Relaxed structures from a DFT study of a Ga vacancy near the interface of SiO2 on the polar faces of GaN

They can include metastable forms and reference structures, such as a clean host or a free molecule. Learned potentials proposed many of the starting structures, and made any amorphous part.

A periodic cell (Ga78H6N75O73Si33, charge +1), relaxed in r2SCAN:
265
Lattice="11.4786 0 0 -0.4415 11.4701 0 0.483 -0.349 25.1699" pbc="T T T"
N 2.289 8.855 0.425
N 8.455 7.205 0.504
N 4.59 11.125 0.589
N 9.373 4.188 0.705
N 6.244 4.884 0.737
N 3.208 5.739 0.705
N 0.107 6.486 0.713
N 5.405 8.018 0.672
N 1.878 0.467 0.849
N 10.699 9.568 0.828
N 7.718 10.367 0.837
N 10.308 1.195 0.911
N 7.19 1.934 0.899
N 1 3.475 0.855
N 4.101 2.733 0.967
Ga 10.245 7.74 1.248
Ga 4.059 9.359 1.181
Ga 3.711 0.891 1.334
Ga 8.005 5.438 1.258
Ga 4.987 6.202 1.341
Ga 1.869 7.068 1.25
Ga 7.198 8.558 1.293
Ga 1.018 10.096 1.31
Ga 6.751 0.121 1.371
Ga 8.97 2.437 1.437
Ga 2.753 4.005 1.433
Ga 11.113 4.747 1.36
Ga 0.556 1.709 1.503
Ga 5.871 3.193 1.521
Ga 9.448 10.896 1.493
N 1.883 7.048 3.245
N 10.239 7.78 3.248
N 7.19 8.545 3.248
N 4.071 9.331 3.184
N 6.744 0.129 3.341
N 3.667 0.897 3.327
N 11.136 4.728 3.327
N 8.047 5.501 3.258
N 4.97 6.25 3.284
N 1.008 10.075 3.279
N 0.573 1.682 3.43
N 8.942 2.442 3.397
N 5.856 3.198 3.441
N 2.755 3.982 3.374
N 9.409 10.849 3.424
Ga 5.402 8.056 3.821
Ga 3.204 5.777 3.932
Ga 0.105 6.528 3.901
Ga 8.492 7.268 3.921
Ga 2.337 8.819 3.905
Ga 10.733 9.543 3.946
Ga 4.534 11.085 3.931
Ga 1.903 0.379 3.961
Ga 10.278 1.173 4.027
Ga 7.179 1.909 4.006
Ga 4.072 2.682 3.998
Ga 0.989 3.479 3.999
Ga 9.363 4.247 3.961
Ga 6.301 5.006 3.965
Ga 7.625 10.319 3.954
N 5.414 8.054 5.765
N 1.89 0.373 5.925
N 0.992 3.464 5.942
N 9.355 4.252 5.922
N 6.282 5.023 5.929
N 3.223 5.771 5.897
N 0.104 6.528 5.889
N 8.474 7.287 5.903
N 2.349 8.822 5.881
N 10.743 9.553 5.913
N 7.619 10.317 5.927
N 4.542 11.081 5.909
N 10.275 1.158 5.985
N 7.158 1.929 5.954
N 4.068 2.687 5.962
Ga 3.652 0.875 6.549
Ga 8.93 2.455 6.537
Ga 11.136 4.732 6.531
Ga 4.98 6.336 6.5
Ga 1.887 7.039 6.494
Ga 10.237 7.794 6.54
Ga 7.116 8.539 6.502
Ga 4.135 9.28 6.477
Ga 9.4 10.807 6.544
Ga 6.745 0.136 6.552
Ga 0.591 1.666 6.565
Ga 5.842 3.238 6.551
Ga 2.75 3.999 6.553
Ga 8.036 5.516 6.585
Ga 1.021 10.068 6.573
N 1.899 7.039 8.43
N 6.762 0.159 8.513
N 3.681 0.825 8.51
N 0.614 1.649 8.532
N 8.915 2.455 8.47
N 5.823 3.315 8.514
N 2.759 4.041 8.509
N 11.132 4.71 8.482
N 5.05 6.627 8.499
N 10.158 7.798 8.509
N 6.833 8.476 8.5
N 4.354 9.088 8.457
N 9.389 10.755 8.506
N 8.007 5.516 8.563
N 1.074 10.038 8.563
Ga 10.251 1.15 9.013
Ga 0.11 6.525 9.001
N 5.396 8.077 8.978
Ga 7.15 1.983 9.127
Ga 4.057 2.699 9.058
Ga 9.36 4.223 9.134
Ga 4.599 11.041 9.143
Ga 1.923 0.364 9.227
Ga 0.981 3.46 9.186
Ga 3.232 5.843 9.171
Ga 8.373 7.294 9.22
Ga 2.426 8.737 9.165
Ga 10.755 9.517 9.213
Ga 7.594 10.317 9.175
Ga 6.239 5.096 9.251
N 10.23 1.165 10.889
N 3.983 2.698 10.941
N 0.21 6.533 10.866
N 7.126 1.958 11.074
N 9.34 4.217 11.073
N 3.239 5.749 11.091
N 2.541 8.757 11.089
N 7.733 10.341 11.112
N 4.578 11.039 11.094
N 0.891 3.415 11.22
N 8.41 7.3 11.194
N 10.828 9.468 11.247
N 1.943 0.371 11.273
N 6.182 4.978 11.27
Ga 11.097 4.848 11.61
Ga 4.429 9.109 11.557
Ga 6.8 0.153 11.7
Ga 3.78 0.954 11.708
Ga 0.437 1.533 11.715
Ga 8.928 2.412 11.665
Ga 5.707 3.081 11.73
Ga 10.313 7.6 11.676
Ga 9.56 10.884 11.68
Ga 2.708 3.938 11.777
Ga 8 5.454 11.793
Ga 1.901 7.007 11.776
Ga 1.194 9.983 11.892
Ga 7.21 8.662 11.989
Ga 4.825 6.072 12.122
O 10.585 6.074 13.039
O 10.967 0.33 13.184
O 4.903 2.037 13.205
H 2.821 4.005 13.299
H 1.705 6.885 13.284
O 6.696 -0.14 13.448
O 8.958 2.011 13.428
O 8.159 5.314 13.576
O 1.481 9.735 13.65
O 7.487 8.977 13.751
O 4.842 6.316 13.891
Si 9.844 0.954 14.261
Si 9.587 5.596 14.254
Si 7.102 10.403 14.45
Si 4.965 2.436 14.811
O 8.519 11.167 14.794
O 6.063 3.648 14.872
O 10.152 4.266 14.945
O 3.201 8.086 14.894
Si 2.4 9.496 14.941
O 3.548 10.656 14.959
Si 3.929 6.681 15.198
O 3.509 2.938 15.304
O 9.615 6.841 15.281
O 2.807 5.507 15.364
O 10.617 1.707 15.457
O 5.424 1.215 15.75
O 0.987 3.536 15.696
O 6.103 10.271 15.727
Si 10.901 3.232 15.939
Si 2.502 4.028 15.957
O 7.363 5.856 16.036
Si 4.727 11.097 15.992
Si 6.777 4.326 16.17
O 1.54 9.552 16.293
Si 8.515 6.956 16.452
O 4.778 6.811 16.599
O 7.906 3.308 16.704
O 8.182 8.532 16.666
O 10.505 9.867 16.855
O 5.617 4.451 17.301
O 10.349 3.37 17.469
O 2.661 4.087 17.538
Si 0.5 9.587 17.506
Si 9.028 9.654 17.497
O 4.215 10.816 17.495
O 8.121 10.979 17.683
Si 5.275 5.93 17.898
O 9.119 6.472 17.871
Si 8.821 3.208 18.051
O 0.53 8.162 18.297
O 0.919 10.79 18.527
O 6.611 6.427 18.711
O 8.577 1.822 18.824
Si 2.749 4.854 18.942
Si 4.876 -0.173 19.03
Si 8.013 0.319 18.994
O 4.071 5.801 18.958
O 9.378 9.191 19.016
O 6.421 0.275 19.136
O 8.361 4.363 19.1
Si 8.148 5.972 19.075
O 1.459 5.797 19.188
O 3.994 1.165 19.295
Si 1 7.297 19.588
O 2.884 3.654 19.99
O 4.031 10.047 20.007
Si 1.195 -0.146 20.058
O 2.283 8.037 20.233
O 1.64 1.392 20.288
Si 3.116 2.094 20.304
O 8.147 11.078 20.341
Si 9.431 10.103 20.364
O 8.615 6.623 20.467
O 10.694 11.1 20.478
O 11.247 7.139 20.651
Si 2.874 9.371 20.936
O 1.679 10.453 21.052
Si 9.787 7.369 21.301
O 9.486 8.953 21.485
O 3.945 2.19 21.686
O 5.35 0.038 22.317
O 3.242 8.932 22.466
Si 4.831 1.47 22.806
O 9.681 6.753 22.825
O 5.734 8.956 23.39
O 4.916 4.459 23.504
O 11.065 4.574 23.544
O 2.32 5.043 23.547
O 1.109 7.646 23.501
O 6.048 2.228 23.578
O 9.764 2.219 23.628
O 8.365 4.417 23.631
O 6.978 6.558 23.64
O 1.12 1.2 23.735
O 7.793 -0.249 23.792
O 4.278 6.903 23.787
O 8.322 8.63 23.834
Si 2.275 8.703 23.766
O 9.921 10.648 23.824
Ga 5.607 10.697 23.756
Ga 0.753 5.896 23.912
Si 8.534 7.042 23.929
O 1.624 10.2 23.871
O 3.704 1.016 23.957
Si 9.788 3.761 24.045
Ga 6.604 3.997 23.953
Ga 10.856 0.892 24.099
Si 3.77 5.377 24.073
Si 5.737 7.553 24.066
Si 8.451 10.169 24.233
Si 2.306 0.277 24.254
H 7.646 1.559 25.042
H 1.49 3.069 25
H 11.125 9.342 24.981
H 4.667 2.413 25.121

A periodic cell (Ga78H6N75O73Si33, charge +1, net moment 2 μB), relaxed in r2SCAN:
265
Lattice="11.4786 0 0 -0.4415 11.4701 0 0.483 -0.349 25.1699" pbc="T T T"
N 2.291 8.858 0.426
N 8.449 7.21 0.504
N 4.584 11.123 0.591
N 9.372 4.19 0.693
N 6.239 4.891 0.738
N 3.211 5.743 0.706
N 0.105 6.488 0.703
N 5.401 8.02 0.675
N 1.875 0.47 0.84
N 0.998 3.477 0.84
N 10.698 9.571 0.816
N 7.713 10.363 0.837
N 10.305 1.198 0.899
N 7.188 1.937 0.887
N 4.099 2.734 0.956
Ga 1.866 7.071 1.242
Ga 10.243 7.743 1.238
Ga 4.061 9.357 1.194
Ga 3.706 0.894 1.326
Ga 11.111 4.749 1.349
Ga 8.005 5.439 1.25
Ga 7.189 8.557 1.306
Ga 1.016 10.1 1.301
Ga 6.749 0.125 1.361
Ga 8.967 2.44 1.425
Ga 2.75 4.005 1.42
Ga 4.986 6.211 1.353
Ga 0.553 1.713 1.49
Ga 5.869 3.194 1.511
Ga 9.447 10.899 1.48
N 8.049 5.501 3.245
N 1.88 7.053 3.232
N 10.24 7.784 3.235
N 4.076 9.328 3.207
N 6.741 0.134 3.328
N 3.663 0.903 3.317
N 11.134 4.731 3.314
N 4.972 6.263 3.303
N 7.178 8.545 3.269
N 1.005 10.081 3.269
N 0.571 1.686 3.416
N 8.94 2.446 3.384
N 5.855 3.197 3.429
N 2.752 3.983 3.358
N 9.408 10.855 3.409
Ga 1.9 0.385 3.95
Ga 3.195 5.777 3.92
Ga 0.105 6.53 3.889
Ga 8.497 7.265 3.913
Ga 5.399 8.059 3.882
Ga 2.327 8.821 3.899
Ga 10.728 9.547 3.933
Ga 7.624 10.33 3.943
Ga 4.533 11.097 3.926
Ga 10.277 1.178 4.013
Ga 7.179 1.909 3.997
Ga 4.07 2.689 3.987
Ga 0.986 3.482 3.985
Ga 9.363 4.247 3.953
Ga 6.307 5.001 3.955
N 1.886 0.383 5.914
N 7.163 1.922 5.943
N 4.066 2.702 5.949
N 0.985 3.466 5.924
N 9.357 4.25 5.913
N 6.298 5.006 5.909
N 3.205 5.767 5.872
N 0.11 6.526 5.874
N 8.493 7.276 5.884
N 5.409 8.058 5.884
N 2.325 8.827 5.867
N 10.731 9.559 5.897
N 7.622 10.336 5.906
N 4.538 11.108 5.897
N 10.275 1.167 5.968
Ga 3.642 0.9 6.541
Ga 8.929 2.456 6.53
Ga 5.848 3.224 6.545
Ga 2.737 4 6.545
Ga 11.135 4.734 6.521
Ga 4.966 6.276 6.506
Ga 1.89 7.041 6.487
Ga 10.254 7.793 6.527
Ga 7.174 8.554 6.51
Ga 4.09 9.326 6.497
Ga 9.4 10.824 6.534
Ga 6.745 0.135 6.552
Ga 0.585 1.675 6.554
Ga 8.04 5.514 6.582
Ga 1 10.083 6.559
N 4.917 6.05 8.439
N 1.913 7.039 8.428
N 7.391 8.622 8.446
N 3.944 9.483 8.432
N 6.761 0.145 8.525
N 3.635 0.907 8.505
N 0.601 1.664 8.52
N 8.916 2.454 8.466
N 5.838 3.23 8.505
N 2.7 4.003 8.498
N 11.131 4.71 8.473
N 10.246 7.794 8.494
N 9.429 10.814 8.496
N 8.023 5.506 8.562
N 0.998 10.091 8.55
Ga 10.266 1.178 9.016
Ga 0.143 6.509 9.001
Ga 7.166 1.954 9.137
Ga 4.042 2.736 9.067
Ga 9.369 4.215 9.132
Ga 4.558 11.172 9.149
Ga 1.9 0.395 9.226
Ga 0.959 3.452 9.188
Ga 3.168 5.767 9.2
Ga 8.506 7.254 9.231
Ga 2.293 8.773 9.156
Ga 10.729 9.538 9.211
Ga 7.668 10.38 9.197
Ga 6.285 4.975 9.273
N 10.231 1.18 10.896
N 0.229 6.517 10.868
N 3.985 2.755 10.954
N 7.126 1.947 11.088
N 9.352 4.206 11.073
N 3.229 5.765 11.12
N 2.384 8.786 11.089
N 7.739 10.359 11.138
N 4.542 11.143 11.118
N 0.895 3.425 11.216
N 8.505 7.266 11.197
N 1.929 0.402 11.287
N 6.215 4.948 11.275
N 10.79 9.48 11.257
Ga 4.106 9.358 11.545
Ga 11.102 4.84 11.615
Ga 6.804 0.157 11.732
Ga 0.43 1.568 11.717
Ga 8.924 2.415 11.674
Ga 5.719 3.101 11.742
Ga 10.358 7.586 11.69
N 5.478 8.059 11.728
Ga 9.546 10.91 11.697
Ga 3.743 1.047 11.755
Ga 2.708 3.984 11.804
Ga 8.019 5.442 11.796
Ga 1.891 6.994 11.804
Ga 1.094 10.034 11.92
Ga 4.895 6.19 12.046
Ga 7.343 8.63 11.978
O 10.624 6.054 13.058
O 10.96 0.331 13.195
O 4.89 2.033 13.213
H 2.738 3.954 13.329
H 1.678 6.934 13.311
O 8.94 1.997 13.435
O 6.21 11.263 13.461
O 8.185 5.309 13.579
O 1.511 9.767 13.65
O 7.517 8.954 13.761
O 4.808 6.293 13.867
Si 9.833 0.95 14.273
Si 9.61 5.588 14.262
Si 7.101 10.37 14.46
Si 4.97 2.429 14.823
O 8.504 11.162 14.794
O 6.074 3.637 14.872
O 3.19 8.078 14.897
O 10.16 4.256 14.963
Si 2.406 9.496 14.953
O 3.567 10.643 14.964
Si 3.926 6.667 15.181
O 3.519 2.926 15.327
O 9.632 6.837 15.287
O 2.8 5.496 15.371
O 10.604 1.697 15.472
O 5.445 1.203 15.748
O 0.993 3.509 15.707
O 6.112 10.244 15.746
Si 10.904 3.22 15.955
Si 2.503 4.018 15.965
O 7.373 5.853 16.033
Si 4.744 11.086 15.999
Si 6.785 4.324 16.168
O 1.539 9.562 16.297
Si 8.524 6.952 16.452
O 4.779 6.803 16.584
O 7.913 3.306 16.709
O 8.192 8.529 16.666
O 10.506 9.874 16.857
O 5.622 4.45 17.296
O 10.354 3.363 17.485
O 2.659 4.08 17.546
Si 0.5 9.594 17.512
Si 9.03 9.654 17.501
O 4.219 10.818 17.5
O 8.119 10.978 17.688
Si 5.276 5.931 17.887
O 9.123 6.469 17.873
Si 8.823 3.207 18.06
O 0.53 8.169 18.301
O 0.919 10.798 18.53
O 6.612 6.428 18.702
O 8.577 1.821 18.832
Si 2.751 4.858 18.944
Si 4.876 -0.168 19.034
Si 8.013 0.318 19
O 4.074 5.803 18.95
O 9.382 9.192 19.019
O 6.421 0.278 19.141
O 8.36 4.364 19.105
Si 8.147 5.973 19.075
O 1.461 5.802 19.186
O 3.993 1.171 19.293
Si 1 7.3 19.591
O 2.885 3.662 19.997
O 4.029 10.053 20.009
Si 1.195 -0.14 20.062
O 2.282 8.04 20.238
O 1.642 1.398 20.291
Si 3.118 2.101 20.305
O 8.146 11.075 20.345
Si 9.434 10.105 20.367
O 8.612 6.628 20.466
O 10.693 11.107 20.479
O 11.245 7.136 20.652
Si 2.873 9.376 20.938
O 1.676 10.457 21.055
Si 9.786 7.369 21.302
O 9.493 8.954 21.486
O 3.95 2.194 21.684
O 5.354 0.041 22.315
O 3.247 8.939 22.467
Si 4.833 1.472 22.804
O 9.677 6.754 22.826
O 5.734 8.956 23.39
O 4.916 4.466 23.496
O 11.063 4.576 23.531
O 1.117 7.645 23.495
O 6.046 2.233 23.579
O 9.762 2.222 23.614
O 8.362 4.419 23.627
O 2.321 5.04 23.55
O 6.973 6.559 23.643
O 1.118 1.196 23.721
O 7.786 -0.247 23.799
O 4.274 6.908 23.788
O 8.317 8.632 23.826
Si 2.28 8.703 23.765
Ga 5.6 10.695 23.757
O 9.912 10.65 23.82
O 3.703 1.014 23.949
Ga 0.753 5.896 23.905
Si 8.529 7.046 23.93
O 1.622 10.197 23.868
Si 9.787 3.763 24.034
Ga 6.601 4.004 23.951
Ga 10.852 0.894 24.087
Si 3.771 5.38 24.074
Si 5.734 7.555 24.069
Si 2.303 0.277 24.246
Si 8.444 10.168 24.232
H 7.643 1.561 25.03
H 1.488 3.074 24.986
H 11.125 9.344 24.969
H 4.668 2.414 25.11

A periodic cell (Ga78H6N75O73Si33, charge -1, net moment 2 μB), relaxed in r2SCAN:
265
Lattice="11.4786 0 0 -0.4415 11.4701 0 0.483 -0.349 25.1699" pbc="T T T"
N 2.286 8.862 0.418
N 8.446 7.216 0.498
N 4.58 11.125 0.588
N 9.367 4.194 0.683
N 6.236 4.892 0.728
N 3.207 5.744 0.699
N 0.1 6.491 0.699
N 5.398 8.023 0.67
N 1.872 0.474 0.833
N 0.992 3.48 0.836
N 10.695 9.576 0.81
N 7.709 10.367 0.826
N 10.3 1.202 0.894
N 7.184 1.939 0.881
N 4.094 2.735 0.949
Ga 10.24 7.749 1.248
Ga 4.057 9.359 1.207
Ga 3.703 0.896 1.342
Ga 8.001 5.444 1.258
Ga 1.863 7.073 1.252
Ga 7.184 8.562 1.316
Ga 1.012 10.102 1.312
Ga 6.745 0.128 1.374
Ga 8.962 2.445 1.432
Ga 2.746 4.006 1.427
Ga 11.106 4.752 1.357
Ga 4.982 6.213 1.359
Ga 0.549 1.716 1.498
Ga 5.864 3.197 1.514
Ga 9.441 10.902 1.485
N 8.043 5.504 3.238
N 1.875 7.057 3.226
N 10.233 7.787 3.229
N 4.07 9.331 3.196
N 6.735 0.136 3.324
N 3.659 0.905 3.314
N 11.127 4.734 3.31
N 4.968 6.265 3.294
N 7.172 8.548 3.262
N 1 10.083 3.266
N 0.565 1.689 3.413
N 8.934 2.449 3.379
N 5.849 3.201 3.422
N 2.746 3.986 3.353
N 9.402 10.858 3.402
Ga 3.192 5.781 3.931
Ga 0.1 6.534 3.903
Ga 8.489 7.269 3.925
Ga 5.391 8.063 3.904
Ga 2.327 8.825 3.92
Ga 10.723 9.551 3.946
Ga 4.526 11.093 3.95
Ga 1.896 0.387 3.965
Ga 10.27 1.18 4.025
Ga 7.171 1.913 4.008
Ga 4.066 2.691 4.001
Ga 0.982 3.486 3.997
Ga 9.357 4.251 3.965
Ga 6.3 5.006 3.968
Ga 7.617 10.331 3.958
N 1.879 0.387 5.911
N 7.156 1.929 5.939
N 4.06 2.708 5.946
N 0.979 3.47 5.924
N 9.35 4.254 5.912
N 6.291 5.011 5.906
N 3.201 5.771 5.866
N 0.101 6.529 5.869
N 8.484 7.279 5.879
N 5.399 8.063 5.867
N 2.323 8.83 5.862
N 10.722 9.562 5.893
N 7.614 10.337 5.9
N 4.532 11.108 5.892
N 10.266 1.17 5.965
Ga 8.92 2.459 6.544
Ga 11.129 4.739 6.534
Ga 4.962 6.293 6.529
Ga 1.887 7.048 6.498
Ga 10.242 7.796 6.542
Ga 7.151 8.554 6.531
Ga 6.733 0.136 6.564
Ga 3.64 0.898 6.56
Ga 0.578 1.677 6.568
Ga 5.84 3.232 6.564
Ga 2.734 4.008 6.562
Ga 8.03 5.521 6.598
Ga 4.086 9.327 6.593
Ga 0.999 10.081 6.574
Ga 9.389 10.822 6.55
N 4.915 6.059 8.438
N 1.901 7.044 8.42
N 7.377 8.615 8.442
N 6.748 0.152 8.513
N 3.626 0.931 8.503
N 0.586 1.67 8.519
N 8.905 2.457 8.469
N 5.832 3.239 8.51
N 2.693 4.018 8.501
N 11.122 4.716 8.474
N 10.234 7.794 8.495
N 4.025 9.4 8.469
N 0.973 10.092 8.539
N 9.41 10.817 8.496
N 8.016 5.509 8.563
Ga 10.251 1.173 9.025
Ga 0.144 6.524 9.006
Ga 7.147 1.947 9.143
Ga 4.032 2.741 9.073
Ga 9.359 4.221 9.14
Ga 2.352 8.804 9.114
Ga 4.525 11.101 9.105
Ga 1.896 0.387 9.209
Ga 0.958 3.458 9.191
Ga 3.175 5.793 9.211
Ga 8.481 7.264 9.248
Ga 10.724 9.544 9.211
Ga 7.637 10.366 9.196
Ga 6.269 4.995 9.293
N 10.222 1.171 10.902
N 0.221 6.514 10.87
N 3.979 2.751 10.96
N 7.121 1.942 11.089
N 9.35 4.202 11.076
N 3.23 5.757 11.126
N 2.383 8.786 11.052
N 7.73 10.352 11.127
N 4.536 11.124 11.085
N 0.892 3.42 11.208
N 8.512 7.262 11.209
N 1.919 0.394 11.269
N 6.215 4.943 11.283
N 10.793 9.484 11.251
Ga 4.196 9.251 11.381
Ga 11.103 4.837 11.609
N 5.504 8.025 11.58
Ga 6.777 0.133 11.701
Ga 3.748 1.01 11.693
Ga 0.429 1.559 11.699
Ga 8.913 2.409 11.673
Ga 5.715 3.108 11.742
Ga 10.351 7.597 11.671
Ga 9.525 10.889 11.695
Ga 2.713 3.996 11.808
Ga 8.012 5.446 11.797
Ga 1.906 7.013 11.78
Ga 1.128 10.01 11.892
Ga 4.923 6.284 12.034
Ga 7.248 8.607 11.961
O 10.657 6.019 13.076
O 10.946 0.324 13.202
O 4.902 2.055 13.217
H 2.675 3.928 13.335
H 1.675 6.955 13.288
O 6.702 -0.127 13.46
O 8.985 2.055 13.452
O 8.205 5.292 13.588
O 7.601 9.023 13.725
O 1.489 9.759 13.652
O 4.765 6.172 13.879
Si 9.842 0.969 14.275
Si 9.627 5.58 14.263
Si 7.13 10.402 14.428
Si 4.985 2.433 14.813
O 8.502 11.217 14.849
O 6.11 3.618 14.894
O 3.212 8.068 14.898
Si 2.413 9.476 14.924
O 10.159 4.279 15.039
O 3.555 10.64 14.973
Si 3.923 6.638 15.162
O 3.545 2.956 15.336
O 9.635 6.845 15.28
O 2.75 5.522 15.437
O 10.621 1.701 15.488
O 1.003 3.493 15.745
O 6.123 10.246 15.713
O 5.429 1.202 15.755
Si 10.914 3.215 15.981
Si 2.509 4.021 15.976
Si 4.755 11.078 15.974
O 7.382 5.847 16.05
Si 6.803 4.314 16.179
O 1.547 9.527 16.286
Si 8.534 6.95 16.444
O 4.782 6.783 16.58
O 7.932 3.304 16.739
O 8.192 8.524 16.679
O 10.51 9.873 16.865
O 5.647 4.438 17.318
O 10.375 3.338 17.526
Si 0.512 9.581 17.493
Si 9.03 9.654 17.497
O 4.256 10.801 17.493
O 2.681 4.044 17.565
O 8.122 10.979 17.707
Si 5.286 5.925 17.878
O 9.134 6.467 17.872
Si 8.839 3.204 18.084
O 0.529 8.166 18.308
O 0.941 10.788 18.513
O 6.619 6.428 18.708
O 8.578 1.822 18.868
Si 2.769 4.849 18.941
Si 4.886 -0.175 19.019
Si 8.018 0.316 19.017
O 4.089 5.795 18.954
O 9.38 9.187 19.018
O 8.38 4.368 19.127
Si 8.155 5.976 19.072
O 6.427 0.275 19.17
O 1.476 5.796 19.181
O 3.999 1.166 19.271
Si 1.008 7.291 19.587
Si 1.206 -0.145 20.039
O 2.894 3.663 20.013
O 4.027 10.053 20.006
O 2.287 8.035 20.237
O 1.654 1.393 20.271
Si 3.131 2.096 20.288
Si 9.447 10.102 20.36
O 8.155 11.067 20.361
O 10.701 11.114 20.449
O 8.617 6.641 20.463
O 11.256 7.114 20.651
Si 2.874 9.373 20.936
O 1.674 10.451 21.044
Si 9.799 7.366 21.301
O 9.533 8.956 21.483
O 3.966 2.177 21.665
O 5.35 0.026 22.326
O 3.243 8.937 22.465
Si 4.836 1.463 22.801
O 9.675 6.756 22.825
O 5.735 8.955 23.384
O 4.91 4.462 23.492
O 11.058 4.585 23.521
O 2.319 5.049 23.539
O 1.115 7.65 23.487
O 6.049 2.232 23.563
O 9.772 2.229 23.597
O 8.356 4.41 23.609
O 6.977 6.565 23.638
O 1.115 1.196 23.712
O 7.782 -0.246 23.783
O 4.278 6.905 23.779
O 8.323 8.642 23.807
Si 2.277 8.707 23.769
Ga 5.596 10.691 23.776
O 9.907 10.661 23.807
O 3.695 1.026 23.938
Ga 0.751 5.9 23.912
Si 8.529 7.058 23.93
O 1.624 10.205 23.855
Si 9.784 3.768 24.03
Ga 6.597 4.003 23.956
Ga 10.851 0.9 24.095
Si 3.769 5.381 24.074
Si 5.733 7.557 24.071
Si 2.301 0.282 24.246
Si 8.442 10.175 24.228
H 7.64 1.56 25.024
H 1.482 3.076 24.983
H 11.124 9.347 24.963
H 4.655 2.412 25.104
